Calculated properties

Task: estimate the r2SCAN result for In<sub>3</sub>KI<sub>4</sub> [Cmmm].
Answer: calculated VBM–CBM gap 1.70 eV

Task: estimate the PBEsol result for IrPtBaSi<sub>2</sub> [I-4m2] (constrained to the BaPtIrGe<sub>2</sub> lattice).
Answer: D(E) averaged from about 0.2 eV below to about 0.2 eV above E<sub>F</sub> 0.476 states/eV per atom

Q: What does GAM give for AuCuBr6 [R-3] (-1% biaxial strain in the (0001) plane)?
A: The volume per atom is 29.9 A^3/atom.

Task: estimate the PBEsol result for Lu<sub>2</sub>Ba<sub>2</sub>Se<sub>5</sub> [Ima2].
Answer: formation energy from the elements -1.85 eV atom⁻¹